Simulation summary

Formula & Space group & Case & Theory & Remark & Result \\
\hline
Al1 Ga2 Y6 & P-62m & - & MACE-MPA-0 (machine-learned potential) & - & E_form -0.37 eV atom⁻¹ \\
Bi2 In3 Sr2 & C2/m & (110) facet, 9.5 Å film & HSE12+SOC & doubtful: it includes the strain energy of another functional's geometry & surface energy per unit area 0.32 J/m^2 \\
Hf3 S3 Se2 Te1 & Cm & 2D slab, 1 layer & r2SCAN+D3(BJ) & - & cleaving energy 0.31 J/m^2 \\
As3 Te1 Y4 & Pmmm & neutral point defect V_Te, 32-atom cell, from the pure elements & PBEsol & - & energy of formation 3.34 eV \\
Fe4 Ni1 & R-3m & (10-11) facet, 4.2 Å film & r2SCAN & - & mean density of states in a window of roughly ±0.2 eV centred on EF 0.890 states/eV per atom; spin polarization around the Fermi energy -66.60 %; largest single-site spin moment (m_max) 3.087 μ_B \\
NbSn2Se3S3 & Cm & - & HSE06+D3(BJ) & - & mean atomic volume 22.6 Å³ per atom \\
Au2Cu2Sn & P4/mbm & - & PBEsol & - & mean atomic volume 16.1 Å³ per atom \\
Al1 O6 Ru1 Sr1 & P312 & neutral point defect Sr_i, 27-atom cell & PBEsol & - & mean density of states in a window of roughly ±0.4 eV centred on EF 0.394 states/eV per atom; spin polarization around the Fermi energy 45.77 %; cell spin magnetic moment 4.922 μ_B; largest single-site spin moment (m_max) 0.880 μ_B \\
Hf1 S2 Se2 Ti1 & Pm & 2D slab, 2 layers & HSE06+D3 & - & calculated VBM–CBM gap 0.60 eV \\
B2 S5 Sr2 & P1 & - & HSE06 & - & lattice constant a 5.697 angstrom; b-axis lattice constant 6.065 angstrom; unit-cell parameter c 8.066 angstrom \\
Ga4 Ir1 La2 Pt3 & C222 & point defect Si_Ga (site 3 of 3), 1 in 12 & PBEsol & - & substitution energy E_sub -0.91 eV \\
ordered Sn0.4375Ge0.125Si0.4375 & P2 & neutral point defect V_Sn (site 1 of 5), 32-atom cell & r2SCAN & doubtful: a label or description may not fit the structure that was computed & average nearest-neighbor outward relaxation at the defect site -0.638 angstrom \\
C2 Cr3 Ga1 & P63/mmc & neutral point defect V_Cr (6-fold site), 48-atom cell, from the pure elements & PET-OMat-S (machine-learned potential) & - & energy of formation 2.77 eV \\
MoRh2Al & P4/mmm & - & r2SCAN+D3(BJ)+SOC & - & calculated VBM–CBM gap 0.00 eV \\
Fe3PtB4 & Imm2 & - & PBEsol & - & mean atomic volume 8.5 Å³ per atom \\
Co2 Ni4 Pt3 & C2/m & - & PBEsol & - & lattice constant a 10.96 angstrom; b-axis lattice constant 3.583 angstrom; unit-cell parameter c 5.838 angstrom \\